am-Ga2O3, O atom (neighbours Ga at 1.82 Å (which has 4 O), Ga at 1.87 Å (5 O), Ga at 1.94 Å (5 O); 3.14 Å from the defect) at an O vacancy (charge +2; the missing O was bonded to 3 Ga; nearest metals Ga at 1.8 Å, Ga at 2.2 Å, Ga at 2.4 Å, Ga at 2.4 Å and Ga at 3.2 Å) by r2SCAN (remark: such values missed their lab check; a learned potential made the glass; includes a lasting rearrangement of the glass; the sign means little, as η is near 1) → quadrupole coupling C_Q of ¹⁷O -3.55 MHz, field-gradient asymmetry η 0.91
charge-compensated Sc-doped Hf0.5Zr0.5O2, space group Pbcn (No. 60), 6.25% cation-site doping, 1.56% of O sites vacant, clamped to the polar phase's (001) plane at -3% biaxial strain, in its own lowest orientation, one quasi-random Hf15Zr15Sc2O63 cell by r2SCAN (remark: not checked against measurements) → shortest edge of the pseudocubic cell 4.899 Å, middle edge of the pseudocubic cell 5.099 Å, longest edge of the pseudocubic cell 5.811 Å
amorphous InGaZnO4 (cooled at 3 K/ps), O atom (bonded to 2 In and 1 Zn; 3.05 Å from the defect) at an O vacancy holding one H (charge +1; as H on metal; the missing O was bonded to 2 Ga and 1 Zn; nearest metals Ga at 1.7 Å, Zn at 1.8 Å, Ga at 2.1 Å, Zn at 3.6 Å and In at 3.6 Å) by LAK on r2SCAN geometries (remark: such values missed their lab check; a learned potential made the glass; includes a lasting rearrangement of the glass) → quadrupole coupling C_Q of ¹⁷O 5.68 MHz
gaseous MoCl5(NiPr2) by PBE0-D3(BJ) → shortest Mo-Cl distance (centre to ligand) 2.295 Å, longest Mo-Cl distance (centre to ligand) 2.325 Å, Mo-N distance (centre to ligand) 1.933 Å, intrinsic atomic orbital charge on the central Mo 1.32 e, Bader charge on the central Mo 2.33 e
Ru(C2H5)Cp(CO)2 adsorbed on Ru(0001) precovered with 1.9 (Cp) per nm², 1.59 nm² cell by RPBE//rev-vdW-DF2 (remark: the same calculation in rev-vdW-DF2 missed its lab check on clean surfaces) → adsorption energy (negative if bound) 0.17 eV, change in adsorption energy from the clean surface (positive if weaker) 0.52 eV
F-43m GaAs containing 8.1×10²⁰ cm⁻³ of Be_Ga defects (3.7% of Ga sites), periodic array of neutral dopants, at the undoped r2SCAN lattice, no spin-orbit coupling by LAK on r2SCAN geometries (remark: not checked against measurements) → dopant scattering potential for holes (rms matrix element times cell volume, between states 0.64 Å⁻¹ apart and 0.34 eV from the band edge) 13 eV Å³
gaseous SbMe2(SMe), name: (methanethiolato)dimethylantimony by ωB97M-V//ωB97X-D3(BJ) (remark: not checked against measurements) → vertical ionization energy 8.41 eV, adiabatic ionization energy 7.90 eV, adiabatic electron affinity 0.04 eV, anion vertical detachment energy 0.81 eV
hydroxylated α-Al2O3(0001) surface with 15.3 bridging OH groups per nm², F atom (in C2F3O2; bonded to C; accepting an H bond from O; one of 3 alike) of the adsorbed product of the step OH* + CF3COOH → O2CCF3* + H2O, coverage 0.73 per nm² by PBEsol ΔSCF on r2SCAN+rVV10 geometries (remark: not checked against measurements; the product may have lower forms) → core-level F 1s binding-energy shift (relative to F bonded to C in gaseous CF3COOH) -2.07 eV
the gas-phase dissociative electron attachment e⁻ + WOBr3 → WOBr2 + Br⁻ by CCSD(T)//ωB97X-D3(BJ) (remark: not checked against measurements; some of this molecule's thresholds have a large triples correction; a ground state's spin is unsure) → thermochemical threshold energy at 0 K -0.14 eV
COH_ad → CO_ad + H_ad on TiSi2(021) (C49 phase, Si termination, axes b > c > a) by optB88-vdW//rev-vdW-DF2 (remark: the same calculation in rev-vdW-DF2 missed its lab check) → activation barrier from the adsorbed reactant 0.65 eV
amorphous In-Ga-Zn oxide (In:Ga:Zn = 5:1:3), In atom (neighbours O at 2.17, 2.19, 2.23, 2.25 and 2.35 Å; H at 1.82 Å; nearest metal Zn at 3.08 Å; 1.82 Å from the defect) at an O vacancy holding two H (charge 0; as two H on metals; the missing O was bonded to 2 In and 1 Zn; nearest metals In at 2.1 Å, In at 2.1 Å, Zn at 2.2 Å, In at 3.2 Å and Zn at 3.2 Å) by LAK ΔSCF on r2SCAN geometries (remark: not checked against measurements; a learned potential made the glass) → core-level In 3d binding-energy shift (relative to its element's mean in the defect-free film) 0.06 eV
amorphous In-Ga-Zn oxide (In:Ga:Zn = 10:1:1), O atom (bonded to 4 In at 2.14 to 2.40 Å), defect-free, quenched sample 2 by r2SCAN with semicore states (remark: such values missed their lab check; a learned potential made the glass) → quadrupole coupling C_Q of ¹⁷O 3.70 MHz
alpha-SnO [P4/nmm], Sc on Sn's site, with the pure elements as reservoirs by HSE06 (remark: an unsure finite-size correction; a hybrid suits this metal reservoir poorly; not checked against measurements) → formation energy with Fermi level in mid gap -3.71 eV, most stable charge with Fermi level in mid gap 1 e, formation energy with Fermi level at valence band top (charge +1) -3.88 eV
H loss from SiH3OC(CH3)(CHC(CH3)(O))* to form SiH2OC(CH3)(CHC(CH3)(O))* + H* on IrSi(011) (Si-terminated, axis convention b < a < c) by RPBE//rev-vdW-DF2 (remark: not checked against measurements; a lower, chelated state may have been missed) → reaction energy (each species adsorbed separately) -2.11 eV
Bi-substituted 3C-SiC (F-43m) at a doping level of 1.5×10²¹ atoms/cm³ (3.12% of Si lattice positions), periodic array of neutral dopants, at the undoped r2SCAN lattice, no spin-orbit coupling by TASK on r2SCAN geometries (remark: the same calculation in HSE06 missed its lab check) → Fermi level above the valence band edge 2.649 eV, optical effective mass of the electrons 0.354 m_e, unscreened plasma energy 2.43 eV
encounter complex for gas-phase formation of Nb(N(CH3)2)Br4 and SiH3Br from NbBr5 and SiH3N(CH3)2 by ligand exchange, singlet by PW6B95-D3(BJ)//ωB97X-D3(BJ) (remark: not checked against measurements) → enthalpy at 298 K relative to the separated reactants -67.8 kJ/mol
prereaction complex for the ligand exchange ScBr3(g) + SiH2Cl2(g) → ScBr2Cl(g) + SiH2BrCl(g), singlet by PW6B95-D3(BJ)//ωB97X-D3(BJ) (remark: not checked against measurements) → enthalpy at 298 K relative to the separated reactants -69.5 kJ/mol
a free-standing (010) film of 5 cation layers cut from non-polar orthorhombic (Pbcn) Hf0.5Zr0.5O2, indexed on a 4.9 × 5.7 × 5.2 Å cell, Hf and Zr in alternate planes, bare by one-shot HSE06 on r2SCAN+rVV10 orbitals and geometries (remark: not checked against measurements; the k-mesh can miss a band edge) → electron affinity (from the bulk band edge, face with the higher vacuum level) 2.31 eV, electron affinity (from the bulk band edge, face with the lower vacuum level) 2.08 eV
the aqueous cleavage of the Si-N bond of Si(NHSiH3)2(OH)-NHSiH3 (a cluster model of silicon nitride) by H2F3⁻, 3 further explicit waters, etchant at 1 mol/L, associative path by ωB97M-V/C-PCM//B3LYP-D4 (remark: this method missed its lab check) → Gibbs energy of the reactant complex relative to the separated reactants (25 °C) 21.3 kJ/mol, Gibbs energy of the first transition state relative to the separated reactants (Si-F forms, 25 °C) 58.1 kJ/mol, Gibbs energy of the intermediate relative to the separated reactants (adduct, 25 °C) 15.8 kJ/mol, Gibbs energy of the product complex relative to the separated reactants (25 °C) -32.8 kJ/mol
tungsten monocarbide [P-6m2], O at a vacancy trap on the C sublattice, O next to 6 W and 8 C by r2SCAN+rVV10 on rescaled r2SCAN geometries (remark: not checked against measurements) → binding energy of interstitial O to the vacancy (positive if they attract, without zero-point energy) 6.78 eV, binding energy of interstitial O to the vacancy (positive if they attract, with zero-point energy from r2SCAN) 6.83 eV
aluminium nitride [P6_3mc], wurtzite structure, under a constant hydrostatic tension of 2 GPa, in shear on (0001) along [1-100], other stresses relaxed, stress and strain counted from the hydrostatic state by r2SCAN → true shear stress (at 21% shear strain) 20.0 GPa, true shear stress (at 24.5% shear strain) 21.5 GPa, true shear stress (at 28% shear strain) 22.3 GPa, true shear stress (at 29.6% shear strain) 22.4 GPa, true shear stress (at 31.5% shear strain) 22.3 GPa, true shear stress (at 35% shear strain) 19.8 GPa
silicon (100) surface in the 2×1 reconstruction with one hydrogen atom bonded to each dimer atom, surface Si atom (bonded to 3 Si, and to Si of the adsorbate; level with the adsorbate-free surface's top heavy atom) beside the adsorbed product of the step Si-H* + SiH3(NiPr2) → Si-SiH3* + HNiPr2, coverage 0.85 per nm² by r2SCAN on r2SCAN+rVV10 geometries (remark: the product may have lower forms) → Bader charge of Si (ground state) 0.06 e, Bader charge of Si (with the core hole, counting its charge) -1.52 e
reaction Al(acac)(CH3)* → Al(CH3)* + acac* on Al-terminated θ-CuAl2(001), acac: acetylacetonate by optB88-vdW//rev-vdW-DF2 (remark: this method puts whole depositions too far uphill; the surface itself rearranges) → reaction energy (each species adsorbed separately) 0.62 eV
the gas-phase reaction ZrCl3(OiPr) → ZrCl2(OiPr) + Cl by a collision-limit estimate on CCSD(T)//PBE0-D3(BJ) (remark: not checked against measurements) → log10 of an upper bound on the high-pressure rate constant in s⁻¹ (200 °C) -36.0, log10 of an upper bound on the high-pressure rate constant in s⁻¹ (300 °C) -26.7, log10 of an upper bound on the high-pressure rate constant in s⁻¹ (400 °C) -20.2